Y2CuGa (Fm-3m) by LAK => density of states within about 0.2 eV of the Fermi energy 0.581 states/eV per atom, Fermi velocity averaged over the Fermi surface 3.519 10⁵ m/s
CdZn3Se2STe (Cm) by TPSSh => theoretical energy band gap 1.60 eV
Mg2NiO3 (P-3m1) by DFT-PBEsol => average volume per atom 9.2 Å³ per atom
ZnMoF6 (R-3) by DFT (r2SCAN) (remark: without LO-TO splitting) => highest-frequency Γ mode without LO–TO splitting 641 1/cm
Ga7P2As3Sb2 (R3m) by PET-OMAD-S+D3(BJ) (machine-learned potential) => B0 68 GPa
ordered PtIn0.5Ga0.5 (P4/mmm) by DFT-PBEsol => Drude plasma energy ħω_p averaged over directions 6.889 eV, bare in-plane plasma frequency ωp,ab 6.973 eV, c-axis Drude plasma frequency 6.716 eV, mean ρ0 × λ over crystal directions 9.277 10⁻¹⁶ Ω m², basal-plane ρλ 8.784 10⁻¹⁶ Ω m², ρλ along the c-axis 10.45 10⁻¹⁶ Ω m²
LiRhSe2 (R3m) by PET-MAD-S 1.6+D3(BJ) (machine-learned potential) => B0 63 GPa
LaTiAu2Ga (I-4m2) by hybrid DFT (HSE06) => elastic stiffness coefficient c33 127.4 GPa, elastic stiffness coefficient c44 45.01 GPa, Poisson's ratio (Hill) 0.376, longitudinal sound velocity vl (polycrystalline) 3.700 km s⁻¹, polycrystalline shear wave velocity 1.647 km s⁻¹, Debye temperature from elastic constants 199.5 K
Sr6SnGeO2 (Fm-3m) by MACE-MPA-0+D3(BJ) (machine-learned potential) => E_form -1.61 eV per atom
HfZrSi (P63/mmc) by PET-OMat-S (machine-learned potential) => elastic stiffness coefficient c44 68.26 GPa, Poisson's ratio (Hill) 0.304, longitudinal sound velocity vl (polycrystalline) 4.789 km s⁻¹, polycrystalline shear wave velocity 2.541 km s⁻¹, Debye temperature from elastic constants 317.9 K
AgAlSe2 (P-4m2), -1.2% biaxial strain in the (001) plane by hybrid DFT (HSE06) => theoretical smallest direct gap 1.892 eV [experimental value: unstrained AgAlSe2 (chalcopyrite, I-42d): band gap = 2.55 eV]
W2Mo4C5Si (P3m1) by DFT-PBEsol => E_form -0.18 eV per atom